| Compound | System | Functional | Remark | Result |
|---|---|---|---|---|
| amorphous gallium zinc oxide (Ga:Zn = 5:1 in atomic ratio) with interstitial hydrogen | 174-atom model no. 5 | HSE06 + transition-state theory with r2SCAN prefactors | a learned potential made the glass; the activation energy is too high, to judge by measurements | log₁₀(D / cm² s⁻¹) in charge state +1 at 100 °C -17.4; log₁₀(D / cm² s⁻¹) in charge state +1 at 200 °C -14.1; log₁₀(D / cm² s⁻¹) in charge state +1 at 300 °C -12.0; log₁₀(D / cm² s⁻¹) in charge state +1 at 400 °C -10.5 |
| O vacancy in amorphous Ga–Zn–O with a cation ratio Ga:Zn of 1:5 | mean of the samples | HSE06 (relaxed in HSE06) + transition-state theory with r2SCAN prefactors | a learned potential made the glass; not checked against measurements | log10 of the defect diffusion coefficient in cm²/s at 100 °C, with the Fermi level at the CBM and trapping at charge 0 -24.5; log10 of the defect diffusion coefficient in cm²/s at 200 °C, with the Fermi level at the CBM and trapping at charge 0 -19.5; log10 of the defect diffusion coefficient in cm²/s at 300 °C, with the Fermi level at the CBM and trapping at charge 0 -16.3; log10 of the defect diffusion coefficient in cm²/s at 400 °C, with the Fermi level at the CBM and trapping at charge 0 -14.1 |
| an O vacancy in amorphous In-Ga-Zn oxide (In:Ga:Zn = 1:3:6) | mean over samples | DD-PBE0 + transition-state theory with r2SCAN prefactors | a learned potential made the glass; not checked against measurements | log10 of the defect diffusion coefficient in cm²/s at 100 °C, with the Fermi level at the CBM and trapping at charge 0 -35.2; log10 of the defect diffusion coefficient in cm²/s at 200 °C, with the Fermi level at the CBM and trapping at charge 0 -27.9; log10 of the defect diffusion coefficient in cm²/s at 300 °C, with the Fermi level at the CBM and trapping at charge 0 -23.1; log10 of the defect diffusion coefficient in cm²/s at 400 °C, with the Fermi level at the CBM and trapping at charge 0 -19.8 |
| amorphous indium zinc oxide (In:Zn = 1:3 in atomic ratio) with interstitial hydrogen | 153-atom model no. 5 | DD-PBE0 + transition-state theory with r2SCAN prefactors | a learned potential made the glass; the activation energy is too high, to judge by measurements; the highest saddle's energy is only estimated | log₁₀(D / cm² s⁻¹) in charge state +1 at 100 °C -19.6; log₁₀(D / cm² s⁻¹) in charge state +1 at 200 °C -15.8; log₁₀(D / cm² s⁻¹) in charge state +1 at 300 °C -13.3; log₁₀(D / cm² s⁻¹) in charge state +1 at 400 °C -11.6 |
| O vacancy in amorphous In–Ga–O with a cation ratio In:Ga of 1:1 | mean of the samples | r2SCAN + transition-state theory | a learned potential made the glass; not checked against measurements | log₁₀(D / cm² s⁻¹) in charge state +2 at 100 °C -20.0; log₁₀(D / cm² s⁻¹) in charge state +2 at 200 °C -16.2; log₁₀(D / cm² s⁻¹) in charge state +2 at 300 °C -13.7; log₁₀(D / cm² s⁻¹) in charge state +2 at 400 °C -11.9 |
| interstitial H in amorphous In-Zn oxide (In:Zn = 2:1) | 168-atom sample no. 5 | HSE06 + transition-state theory with r2SCAN prefactors | a learned potential made the glass; the activation energy is too high, to judge by measurements | log₁₀(D / cm² s⁻¹) in charge state +1 at 100 °C -19.4; log₁₀(D / cm² s⁻¹) in charge state +1 at 200 °C -15.5; log₁₀(D / cm² s⁻¹) in charge state +1 at 300 °C -13.0; log₁₀(D / cm² s⁻¹) in charge state +1 at 400 °C -11.2 |
| an O vacancy in amorphous In-Ga-Zn oxide (In:Ga:Zn = 1:1:4) | 156-atom sample no. 2 | DD-PBE0 + transition-state theory with r2SCAN prefactors | a learned potential made the glass; not checked against measurements; corrected for the glass's own relaxation | log₁₀(D / cm² s⁻¹) in charge state +2 at 100 °C -20.4; log₁₀(D / cm² s⁻¹) in charge state +2 at 200 °C -15.9; log₁₀(D / cm² s⁻¹) in charge state +2 at 300 °C -13.0; log₁₀(D / cm² s⁻¹) in charge state +2 at 400 °C -10.9 |
| an O vacancy in amorphous In-Zn oxide (In:Zn = 1:5) | 150-atom sample no. 2 | DD-PBE0 + transition-state theory with r2SCAN prefactors | a learned potential made the glass; not checked against measurements; a lower path may be missing | log₁₀(D / cm² s⁻¹) in charge state +2 at 100 °C -24.4; log₁₀(D / cm² s⁻¹) in charge state +2 at 200 °C -19.3; log₁₀(D / cm² s⁻¹) in charge state +2 at 300 °C -16.0; log₁₀(D / cm² s⁻¹) in charge state +2 at 400 °C -13.7 |
| V_O defect in amorphous In-Ga-Zn oxide, In/Ga/Zn = 2/1/1 | 171-atom model no. 7 | HSE06 (relaxed in HSE06) + transition-state theory with r2SCAN prefactors | a learned potential made the glass; not checked against measurements; corrected for the glass's own relaxation | log10 of the defect diffusion coefficient in cm²/s at 100 °C, with the Fermi level at the CBM and trapping at charge 0 -18.1; log10 of the defect diffusion coefficient in cm²/s at 200 °C, with the Fermi level at the CBM and trapping at charge 0 -14.6; log10 of the defect diffusion coefficient in cm²/s at 300 °C, with the Fermi level at the CBM and trapping at charge 0 -12.4; log10 of the defect diffusion coefficient in cm²/s at 400 °C, with the Fermi level at the CBM and trapping at charge 0 -10.9 |
| interstitial hydrogen in amorphous Ga2O3 | 180-atom model no. 4 | DD-PBE0 + transition-state theory with r2SCAN prefactors | a learned potential made the glass; the activation energy is too high, to judge by measurements | log10 of the defect diffusion coefficient in cm²/s at 100 °C, with the Fermi level at the CBM and trapping at charge -1 -34.5; log10 of the defect diffusion coefficient in cm²/s at 200 °C, with the Fermi level at the CBM and trapping at charge -1 -27.5; log10 of the defect diffusion coefficient in cm²/s at 300 °C, with the Fermi level at the CBM and trapping at charge -1 -22.9; log10 of the defect diffusion coefficient in cm²/s at 400 °C, with the Fermi level at the CBM and trapping at charge -1 -19.6 |
| an O vacancy in amorphous InGaZnO4 (cooled at 270 K/ps) | 168-atom sample no. 8 | DD-PBE0 + transition-state theory with r2SCAN prefactors | a learned potential made the glass; not checked against measurements; corrected for the glass's own relaxation | log10 of the defect diffusion coefficient in cm²/s at 100 °C, with the Fermi level at the CBM and trapping at charge 0 -28.3; log10 of the defect diffusion coefficient in cm²/s at 200 °C, with the Fermi level at the CBM and trapping at charge 0 -22.6; log10 of the defect diffusion coefficient in cm²/s at 300 °C, with the Fermi level at the CBM and trapping at charge 0 -18.9; log10 of the defect diffusion coefficient in cm²/s at 400 °C, with the Fermi level at the CBM and trapping at charge 0 -16.3 |
| V_O defect in amorphous In-Ga-Zn oxide, In/Ga/Zn = 2/1/2 | 161-atom model no. 7 | DD-PBE0 + transition-state theory with r2SCAN prefactors | a learned potential made the glass; not checked against measurements; the highest saddle's energy is only estimated | log₁₀(D / cm² s⁻¹) in charge state +2 at 100 °C -19.4; log₁₀(D / cm² s⁻¹) in charge state +2 at 200 °C -15.3; log₁₀(D / cm² s⁻¹) in charge state +2 at 300 °C -12.8; log₁₀(D / cm² s⁻¹) in charge state +2 at 400 °C -11.0 |
| V_O defect in amorphous In-Ga-Zn oxide, In/Ga/Zn = 1/3/2 | 168-atom model no. 5 | HISS + transition-state theory with r2SCAN prefactors | a learned potential made the glass; not checked against measurements | log10 of the defect diffusion coefficient in cm²/s at 100 °C, with the Fermi level at the CBM and trapping at charge 0 -32.2; log10 of the defect diffusion coefficient in cm²/s at 200 °C, with the Fermi level at the CBM and trapping at charge 0 -25.6; log10 of the defect diffusion coefficient in cm²/s at 300 °C, with the Fermi level at the CBM and trapping at charge 0 -21.3; log10 of the defect diffusion coefficient in cm²/s at 400 °C, with the Fermi level at the CBM and trapping at charge 0 -18.2 |
| V_O defect in amorphous In-Ga-Zn oxide, In/Ga/Zn = 3/2/1 | mean of the samples | HSE06 + transition-state theory with r2SCAN prefactors | a learned potential made the glass; not checked against measurements | log₁₀(D / cm² s⁻¹) in charge state +2 at 100 °C -19.4; log₁₀(D / cm² s⁻¹) in charge state +2 at 200 °C -15.6; log₁₀(D / cm² s⁻¹) in charge state +2 at 300 °C -13.0; log₁₀(D / cm² s⁻¹) in charge state +2 at 400 °C -11.3 |
| amorphous gallium zinc oxide (Ga:Zn = 1:2 in atomic ratio) with interstitial hydrogen | 156-atom model no. 1 | r2SCAN + transition-state theory | a learned potential made the glass; the activation energy is too high, to judge by measurements | log₁₀(D / cm² s⁻¹) in charge state +1 at 100 °C -17.6; log₁₀(D / cm² s⁻¹) in charge state +1 at 200 °C -14.4; log₁₀(D / cm² s⁻¹) in charge state +1 at 300 °C -12.2; log₁₀(D / cm² s⁻¹) in charge state +1 at 400 °C -10.8 |
| V_O defect in amorphous In-Ga-Zn oxide, In/Ga/Zn = 10/1/1 | 177-atom model no. 5 | DD-PBE0 + transition-state theory with r2SCAN prefactors | a learned potential made the glass; not checked against measurements | log₁₀(D / cm² s⁻¹) in charge state +2 at 100 °C -18.8; log₁₀(D / cm² s⁻¹) in charge state +2 at 200 °C -15.5; log₁₀(D / cm² s⁻¹) in charge state +2 at 300 °C -13.3; log₁₀(D / cm² s⁻¹) in charge state +2 at 400 °C -11.8 |
| O vacancy in amorphous Ga–Zn–O with a cation ratio Ga:Zn of 1:1 | mean of the samples | r2SCAN + transition-state theory | a learned potential made the glass; not checked against measurements | log10 of the defect diffusion coefficient in cm²/s at 100 °C, with the Fermi level at the CBM and trapping at charge 0 -24.1; log10 of the defect diffusion coefficient in cm²/s at 200 °C, with the Fermi level at the CBM and trapping at charge 0 -19.2; log10 of the defect diffusion coefficient in cm²/s at 300 °C, with the Fermi level at the CBM and trapping at charge 0 -16.1; log10 of the defect diffusion coefficient in cm²/s at 400 °C, with the Fermi level at the CBM and trapping at charge 0 -13.9 |
| hydrogen interstitial (H_i) in a-In-Ga-Zn-O with In:Ga:Zn = 1:4:1 | 174-atom model no. 5 | DD-PBE0 + transition-state theory with r2SCAN prefactors | a learned potential made the glass; the activation energy is too high, to judge by measurements | log10 of the defect diffusion coefficient in cm²/s at 300 °C, with the Fermi level at the CBM and trapping at charge -1 -14.6 |
| an O vacancy in amorphous In-Ga-Zn oxide (In:Ga:Zn = 3:1:1) | 168-atom sample no. 6 | HISS + transition-state theory with r2SCAN prefactors | a learned potential made the glass; not checked against measurements | log₁₀(D / cm² s⁻¹) in charge state +2 at 100 °C -26.1; log₁₀(D / cm² s⁻¹) in charge state +2 at 200 °C -20.6; log₁₀(D / cm² s⁻¹) in charge state +2 at 300 °C -17.0; log₁₀(D / cm² s⁻¹) in charge state +2 at 400 °C -14.5 |
| amorphous gallium zinc oxide (Ga:Zn = 2:1 in atomic ratio) with interstitial hydrogen | 168-atom model no. 7 | HISS + transition-state theory with r2SCAN prefactors | a learned potential made the glass; the activation energy is too high, to judge by measurements | log10 of the defect diffusion coefficient in cm²/s at 100 °C, with the Fermi level at the CBM and trapping at charge -1 -23.5; log10 of the defect diffusion coefficient in cm²/s at 200 °C, with the Fermi level at the CBM and trapping at charge -1 -18.9; log10 of the defect diffusion coefficient in cm²/s at 300 °C, with the Fermi level at the CBM and trapping at charge -1 -15.8; log10 of the defect diffusion coefficient in cm²/s at 400 °C, with the Fermi level at the CBM and trapping at charge -1 -13.6 |
| amorphous indium gallium oxide (In:Ga = 1:2 in atomic ratio) with interstitial hydrogen | 180-atom model no. 2 | HISS + transition-state theory with r2SCAN prefactors | a learned potential made the glass; the activation energy is too high, to judge by measurements | log10 of the defect diffusion coefficient in cm²/s at 100 °C, with the Fermi level at the CBM and trapping at charge -1 -20.8; log10 of the defect diffusion coefficient in cm²/s at 200 °C, with the Fermi level at the CBM and trapping at charge -1 -16.5; log10 of the defect diffusion coefficient in cm²/s at 300 °C, with the Fermi level at the CBM and trapping at charge -1 -13.8; log10 of the defect diffusion coefficient in cm²/s at 400 °C, with the Fermi level at the CBM and trapping at charge -1 -11.8 |
| V_O defect in amorphous In-Ga-Zn oxide, In/Ga/Zn = 2/3/1 | 174-atom model no. 6 | HSE06 (relaxed in HSE06) + transition-state theory with r2SCAN prefactors | a learned potential made the glass; not checked against measurements; a lower path may be missing | log10 of the defect diffusion coefficient in cm²/s at 100 °C, with the Fermi level at the CBM and trapping at charge 0 -24.8; log10 of the defect diffusion coefficient in cm²/s at 200 °C, with the Fermi level at the CBM and trapping at charge 0 -19.9; log10 of the defect diffusion coefficient in cm²/s at 300 °C, with the Fermi level at the CBM and trapping at charge 0 -16.7; log10 of the defect diffusion coefficient in cm²/s at 400 °C, with the Fermi level at the CBM and trapping at charge 0 -14.4 |
| V_O in a-In2O3 | 180-atom model no. 3 | HSE06 (relaxed in HSE06) + transition-state theory with r2SCAN prefactors | a learned potential made the glass; not checked against measurements | log₁₀(D / cm² s⁻¹) in charge state +2 at 100 °C -17.6; log₁₀(D / cm² s⁻¹) in charge state +2 at 200 °C -14.3; log₁₀(D / cm² s⁻¹) in charge state +2 at 300 °C -12.2; log₁₀(D / cm² s⁻¹) in charge state +2 at 400 °C -10.7 |
| hydrogen interstitial (H_i) in a-In-Ga-Zn-O with In:Ga:Zn = 5:1:3 | 168-atom model no. 1 | HSE06 (relaxed in HSE06) + transition-state theory with r2SCAN prefactors | a learned potential made the glass; the activation energy is too high, to judge by measurements | log₁₀(D / cm² s⁻¹) in charge state +1 at 100 °C -17.1; log₁₀(D / cm² s⁻¹) in charge state +1 at 200 °C -13.8; log₁₀(D / cm² s⁻¹) in charge state +1 at 300 °C -11.6; log₁₀(D / cm² s⁻¹) in charge state +1 at 400 °C -10.1 |
| hydrogen interstitial (H_i) in a-In-Ga-Zn-O with In:Ga:Zn = 2:1:3 | 162-atom model no. 6 | HISS + transition-state theory with r2SCAN prefactors | a learned potential made the glass; the activation energy is too high, to judge by measurements | log₁₀(D / cm² s⁻¹) in charge state +1 at 100 °C -21.2; log₁₀(D / cm² s⁻¹) in charge state +1 at 200 °C -16.9; log₁₀(D / cm² s⁻¹) in charge state +1 at 300 °C -14.1; log₁₀(D / cm² s⁻¹) in charge state +1 at 400 °C -12.2 |